crystal, symmetry, case, theory, result
Ta-Ti-Ir compound Ta2TiIr, No. 225, -, PET-MAD-S 1.6 (machine-learned potential), lowest q = 0 optical phonon frequency ν_opt (minus sign if imaginary) 126.0 cm-1
BaBrNSr, No. 160, -, DFT-PBEsol, "lowest q = 0 optical phonon frequency ν_opt (minus sign if imaginary) 77.06 cm-1; mean electronic dielectric constant ε∞ 5.589; direction-averaged lattice contribution to the thermal conductivity at 300 K 2.591 W/(m·K); 300 K lattice thermal conductivity (LTC) transverse to the c axis 2.918 W/(m·K); κL along the c axis at 300 K 1.935 W/(m·K); κl,avg (300 K, no isotope scattering) 2.606 W/(m·K)"
K2TiH6 (potassium titanium hydride), No. 189, on the lattice of K2HfH6, DFT-PBEsol, lowest q = 0 optical phonon frequency ν_opt (minus sign if imaginary) 72.85 cm-1; mean electronic dielectric constant ε∞ 4.328; zero-frequency electronic refractive index (directional average) 2.080; ne − no 0.447
HgGaBr4 (mercury gallium bromide), No. 2, on the lattice of HgGaCl4, r2SCAN+D3(BJ), lowest q = 0 optical phonon frequency ν_opt (minus sign if imaginary) 25.77 cm-1